Ni11Pt20Cu4Au4Zn3 [Cmmm], (100) surface, slab: large by RPBE => adsorption energy of O by RPBE 2.98 eV, adsorption energy of OOH by RPBE 4.61 eV, adsorption energy of O less that of OOH by RPBE -1.63 eV
2H-NbSe₂ by r2SCAN+rVV10 => barrier to sliding 1.86 meV/Å², barrier to sliding, at the harder gap if there are two 1.86 meV/Å²
tetragonal AcCuSb₂ (actinium copper antimonide) [I4/mmm, #139] by r2SCAN+rVV10 => density 8.36 g/cm³, energy above competing phases -6 meV/atom, cohesive energy 4.19 eV/atom, states at Fermi level 0.33 per eV per atom
Sr3Ca2V3O13 [P-1] by r2SCAN+U => density 3.84 g/cm³, energy above competing phases 0 meV/atom
ZnInGaO4 [P2/m] by DFT (r2SCAN) => bulk modulus 177 GPa
orthorhombic AcGaN₂ (actinium gallium nitride) [Pmmn, #59] by DFT (r2SCAN) => density 9.15 g/cm³, cohesive energy 4.88 eV/atom
cubic HfRu(CN)₆(100) surface [Fm-3m, #225] by DFT (r2SCAN) => ionization potential 8.63 eV
trigonal Ca₅MgO₆ (calcium magnesium oxide) [P-3m1, #164] by hybrid DFT (HSE06) => calculated band gap 5.41 eV
orthorhombic K₂PdTe₂ (potassium palladium telluride) [Immm, #71] by r2SCAN+rVV10 => density 4.57 g/cm³, energy above competing phases -33 meV/atom, cohesive energy 3.18 eV/atom
RbNi4Pb4Bi8 [P21] by DFT (r2SCAN) => density 8.25 g/cm³, energy above competing phases 29 meV/atom, cohesive energy 2.94 eV/atom, states at Fermi level 0.19 per eV per atom
hexagonal Mg₂In₄Te₅ (magnesium indium telluride) [P-6m2, #187] by r2SCAN+rVV10 => density 5.48 g/cm³, cohesive energy 2.98 eV/atom, states at Fermi level 0.059 per eV per atom
monoclinic Ge₃SiO₈ [C2/m, #12] by DFT (r2SCAN) => shear modulus 165 GPa, Young's modulus 410 GPa
orthorhombic WO₃ (tungsten oxide) [Amm2, #38] by DFT-LDA => density 7.08 g/cm³, energy above competing phases 10 meV/atom [experiment: WO3 (α): density 7.29 g/cm³ (theoretical (X-ray) density)]
tetragonal BaCuSeF [P4/nmm, #129] by DFT (r2SCAN) => formation energy -2.25 eV per atom
tetragonal Hf₂N₂Te [P4₂/nmc, #137] by hybrid DFT (HSE06) => calculated band gap 1.99 eV
rhombohedral Ni₃CoO₆ (nickel cobalt oxide) [R3, #146] by DFT (r2SCAN) => largest atomic moment 1.29 μB, magnetisation 0.40 T, size of the spin polarisation at Fermi level 100 %, lead of parallel spins over the best other order 25 meV per magnetic atom
orthorhombic intermetallic La₁₁Rh₄In₉(120) surface [Cmmm, #65] by DFT (r2SCAN) => work function 2.91 eV
tetragonal GaGeAsO₆ [P4₂nm, #102] by DFT (r2SCAN) => net magnetic moment 0.00 μB per atom
Ga3AlN4 [Cmc21], (110) surface by r2SCAN+rVV10 => surface energy 2.23 J/m²
tetragonal Co₅Rh₁₆Ge₇ (cobalt rhodium germanide) [P4/mmm, #123], (110)-oriented surface, slab: large by DFT (r2SCAN) => adsorption energy of N by r2SCAN -0.30 eV, adsorption energy of O by r2SCAN 0.18 eV, adsorption energy of N less that of O by r2SCAN -0.48 eV
tetragonal SnSi₉ (tin silicide) [I-4, #82] by r2SCAN+rVV10 => bulk modulus 91 GPa
Ti6V2C3N4 [I4/mmm] by DFT (r2SCAN) => largest atomic moment 1.21 μB, magnetisation 0.00 T, size of the spin polarisation at Fermi level 0.00 %, lead of parallel spins over the best other order -131 meV per magnetic atom
BiCuS2 [Pnma] by r2SCAN+D4 => shear modulus 27 GPa, Young's modulus 69 GPa
triclinic Ho₃TaO₇ (holmium tantalum oxide) [P1, #1] by DFT (r2SCAN) (remark: 4f levels left out) => calculated band gap 4.06 eV
rhombohedral LiMgAl₄V₆O₁₆ [R3m, #160] by DFT (r2SCAN) => formation energy -2.87 eV per atom
Li2BeGeS4 [I-4] by DFT (r2SCAN) => density 2.53 g/cm³, energy above competing phases -13 meV/atom, cohesive energy 3.92 eV/atom
Li4Ca4Si2S5 [P-3m1], (01-17) surface by DFT (r2SCAN) (remark: perhaps lowered by a distortion) => surface energy 0.74 J/m²
NiAs-type MnSe by DFT (r2SCAN) => largest atomic moment 4.33 μB, magnetisation 0.00 T, lead of parallel spins over the best other order -179 meV per magnetic atom
orthorhombic TiGeO₄ [Cmmm, #65] by DFT (r2SCAN) => formation energy -2.56 eV per atom
tetragonal Zn(NH₂)₂ [I-42d, #122] by DFT (r2SCAN) => hole self-trapping energy 0.69 eV, depth of the self-trapped hole's level 1.48 eV
orthorhombic NaCaAsO₄ [Cmcm, #63] by r2SCAN+rVV10 => calculated band gap 4.31 eV
monoclinic Sc₆Ta₂C₇ (scandium tantalum carbide) [C2/m, #12] by DFT (r2SCAN) => density 6.08 g/cm³, energy above competing phases 79 meV/atom, cohesive energy 6.89 eV/atom, states at Fermi level 0.31 per eV per atom